Formula & Symmetry & Case & Functional & Remark & Result \\
\hline
copper & Fm-3m, #225 & decohesion at a (111) layer of indium atoms substituting for copper, 6.03 In atoms/nm² (1 per 3 primitive surface cells), charge-neutral supercell, cleaved between atomic layers 2.06 Å apart & DFT (r2SCAN) & - & rigid separation energy (rigidly separated, far apart) 2.249 J/m² \\
nickel monoaluminide & Pm-3m, #221 & cleavage along the (210) plane, complementary Ni- and Al-terminated surfaces, initial interplanar distance 0.64 Å at the cleavage plane & DFT (r2SCAN) & r2SCAN probably overstates the clean faces' magnetism & rigid separation energy (at a rigid opening of 1.4 Å) 3.111 J/m²; rigid separation energy (at a rigid opening of 1.9 Å) 3.810 J/m²; rigid separation energy (at a rigid opening of 2.6 Å) 4.320 J/m²; rigid separation energy (at a rigid opening of 3.6 Å) 4.613 J/m²; rigid separation energy (rigidly separated, far apart) 4.712 J/m² \\